r²SCAN+rVV10 gives an isolated slab with 6 metal-atom layers built from bulk antipolar Pbca HfO2 in the (100) orientation (2 O removed from each face of the 26 Å² slab cell with 2 F added for each one, indexed using cell edges of 10.0, 5.2 and 5.0 Å) (remark: not checked against measurements) a deviation of the cation interplanar spacing d_1,2 from its bulk value (planes indexed from the surface, averaged over the two film surfaces) of 10.2 %, a deviation of the cation interplanar spacing d_2,3 from its bulk value (planes indexed from the surface, averaged over the two film surfaces) of -1.0 % and a deviation of the cation interplanar spacing d_3,4 from its bulk value (planes indexed from the surface, averaged over the two film surfaces) of 1.6 %.